Calculated properties

Q: What does DFT (r2SCAN) give for a neutral Zn-on-Sn antisite defect in stannite-type CZTS (calculated in a cell of 32 atoms) (remark: doubtful: the moment doesn't fit the electron count, so bands are partly filled on this k-mesh)?
A: The net spin moment of the cell is 0.742 μB and the largest spin moment on one atom is 0.054 μB.

Task: estimate the DFT (LDA) result for a neutral Cl vacancy defect in a sheet of aluminum chloride (calculated in a cell of 32 atoms).
Answer: net spin moment of the cell 1 μB and largest spin moment on one atom 0.317 μB

Q: What does DFT-PBE give for a neutral As-on-Ga antisite defect (site 3 of 3) in Ga$_{5}$AlAs$_{6}$ in R3 (calculated in a cell of 48 atoms) (remark: doubtful)?
A: The net spin moment of the cell is 0.165 μB and the largest spin moment on one atom is 0.012 μB.

Task: estimate the DFT-PBE result for a neutral Zn-on-Sn antisite defect in Zn$_{2}$SnGeO$_{6}$ in R3 (calculated in a cell of 40 atoms).
Answer: net spin moment of the cell 1.998 μB and largest spin moment on one atom 0.163 μB

Task: estimate the DFT-PBE result for a neutral S-on-Te antisite defect in Ce$_{2}$S$_{2}$Te in P$\bar{3}$m1 (calculated in a cell of 30 atoms).
Answer: net spin moment of the cell 12 μB and largest spin moment on one atom 0.957 μB

Task: estimate the PBE+D3(BJ) result for a neutral S vacancy defect (next to 3 Zr) in ZrTiS$_{2}$Se$_{2}$ in P3m1 (24-atom simulation cell, -3% equibiaxial strain parallel to (0001)) (remark: doubtful).
Answer: net spin moment of the cell 0.121 μB and largest spin moment on one atom 0.017 μB

Task: estimate the DFT-PBE result for a neutral W-on-S antisite defect in a sheet of tungsten disulfide (calculated in a cell of 36 atoms).
Answer: net spin moment of the cell 2 μB and largest spin moment on one atom 1.226 μB

Task: estimate the DFT-PBEsol result for a neutral Ge vacancy defect (site 1 of 2) in Ge$_{5}$SiN$_{8}$ in I$\bar{4}$ (calculated in a cell of 28 atoms).
Answer: net spin moment of the cell 4.001 μB and largest spin moment on one atom 0.476 μB

Q: What does DFT-PBE give for a neutral Zn-on-Al antisite defect in MgZnAl$_{4}$O$_{8}$ in F$\bar{4}$3m (calculated in a cell of 28 atoms)?
A: The net spin moment of the cell is 1 μB and the largest spin moment on one atom is 0.154 μB.

Q: What does r2SCAN+D3(BJ) give for As on the Se site (site 1 of 2) in InGa$_{3}$Te$_{2}$Se$_{2}$ in P3m1 (25% As doping) (remark: doubtful)?
A: The net spin moment of the cell is 0.100 μB and the largest spin moment on one atom is 0.023 μB.

Task: estimate the WC result for a neutral In vacancy defect in Cu$_{2}$InAlO$_{4}$ in Pnnm (calculated in a cell of 32 atoms).
Answer: net spin moment of the cell 3 μB and largest spin moment on one atom 0.350 μB

Q: What does rev-vdW-DF2 give for a neutral Mg vacancy defect in beta-magnesium chloride (calculated in a cell of 27 atoms)?
A: The net spin moment of the cell is 1.93 μB and the largest spin moment on one atom is 0.224 μB.

Task: estimate the hybrid DFT (HSE06) result for a neutral Si vacancy defect in 2H-silicon carbide in P6$_{3}$mc (calculated in a cell of 48 atoms).
Answer: net spin moment of the cell 2 μB and largest spin moment on one atom 0.317 μB

Q: What does DFT (LDA) give for Pb on the Ga site in MgScGaO$_{4}$ in R3m (sublattice concentration 1/4) (remark: doubtful)?
A: The net spin moment of the cell is 0.116 μB and the largest spin moment on one atom is 0.026 μB.

Task: estimate the DFT-PBEsol result for a neutral Na-on-Ni antisite defect in Na$_{2}$NiO$_{2}$ in Immm (calculated in a cell of 35 atoms).
Answer: net spin moment of the cell 1 μB and largest spin moment on one atom 0.159 μB

Task: estimate the DFT (r2SCAN) result for As on the S site in a sheet of zirconium disulfide (biaxial strain ε$_{∥}$ = +1%, As doping level 12.5%) (remark: doubtful: the moment doesn't fit the electron count, so bands are partly filled on this k-mesh).
Answer: net spin moment of the cell 0.750 μB and largest spin moment on one atom 0.177 μB

Task: estimate the DFT-PBE result for a neutral F self-interstitial in LaAgF$_{4}$ in R$\bar{3}$m (calculated in a cell of 24 atoms) (remark: doubtful).
Answer: net spin moment of the cell 0.001 μB and largest spin moment on one atom 0.000 μB

Q: What does DFT-PBE give for a neutral N interstitial in LiNO3 in R-3c (30-atom cell)?
A: The net spin moment of the cell is 1 μB and the largest spin moment on one atom is 0.182 μB.

Q: What does DFT (r2SCAN) give for Te substituting for I in NaI in Fm-3m (1 in 16)?
A: The net spin moment of the cell is 1 μB and the largest spin moment on one atom is 0.409 μB.

Task: estimate the hybrid DFT (HSE06) result for Sb substituting for Si in TiSi2O6 in C222 (25% Sb) (remark: doubtful).
Answer: net spin moment of the cell 1 μB

Q: What does DFT (r2SCAN) give for Ce on the Al site in GaAlO$_{3}$ in R32 (sublattice concentration 1/8)?
A: The net spin moment of the cell is 1 μB and the largest spin moment on one atom is 0.886 μB.

Q: What does DFT-PBE give for Bi substituting for Zr in Sr2ZrTiO6 in I4/m (1 in 4) (remark: doubtful)?
A: The net spin moment of the cell is 0.111 μB and the largest spin moment on one atom is 0.038 μB.

Q: What does LAK give for Ga on the Si site in alpha-quartz silica (sublattice concentration 1/9)?
A: The net spin moment of the cell is 1 μB and the largest spin moment on one atom is 0.217 μB.

Q: What does PBE+D3(BJ) give for a neutral Se vacancy defect (site 2 of 6) in Hf$_{3}$ZrSe$_{6}$Te$_{2}$ in Pm (calculated in a cell of 24 atoms) (remark: doubtful: the moment doesn't fit the electron count, so bands are partly filled on this k-mesh)?
A: The net spin moment of the cell is 1.015 μB and the largest spin moment on one atom is 0.137 μB.

Q: What does DFT (LDA) give for F on the S site (site 2 of 3) in W$_{2}$S$_{3}$Se in P$\bar{3}$m1 (5.56% F doping) (remark: doubtful)?
A: The net spin moment of the cell is 0.247 μB and the largest spin moment on one atom is 0.052 μB.

Q: What does DFT (LDA) give for Si on the B site (site 1 of 2) in boron nitride in P3m1 (doped at 1 in 18, biaxially strained by +1% in the (0001) plane)?
A: The net spin moment of the cell is 1 μB and the largest spin moment on one atom is 0.699 μB.

Task: estimate the RPBE result for S on the I site in Sr$_{2}$H$_{3}$I in P$\bar{3}$m1 (sublattice concentration 1/4) (remark: doubtful: the moment doesn't fit the electron count, so bands are partly filled on this k-mesh).
Answer: net spin moment of the cell 0.553 μB and largest spin moment on one atom 0.027 μB

Q: What does vdW-DF-cx give for a neutral In vacancy (next to 1 Ga and 3 Se) in In2Ga2S3Se in P3m1 (32-atom cell) (remark: doubtful: the moment doesn't fit the electron count, so bands are partly filled on this k-mesh)?
A: The net spin moment of the cell is 0.682 μB and the largest spin moment on one atom is 0.201 μB.

Q: What does DFT (LDA) give for Bi substituting for Se (site 2 of 2) in KSbSe2 in P2/c (1 in 16)?
A: The net spin moment of the cell is 1 μB and the largest spin moment on one atom is 0.737 μB.

Q: What does SCAN give for Mg substituting for Mn in RbMnSb in P4/nmm (under -1.5% of biaxial strain in the (001) plane (on the ordered crystal's own axes), 1 in 8)?
A: The net spin moment of the cell is 5 μB and the largest spin moment on one atom is 4.147 μB.

Q: What does DFT-PBEsol give for Sb on the Nb site (site 1 of 2) in NbWCrN$_{3}$ in P3m1 (25% Sb doping) (remark: doubtful)?
A: The net spin moment of the cell is 3.607 μB and the largest spin moment on one atom is 1.496 μB.

Q: What does DFT (LDA) give for a neutral Ga vacancy in Cu2InGaO4 in P-3m1 (32-atom cell)?
A: The net spin moment of the cell is 3 μB and the largest spin moment on one atom is 0.271 μB.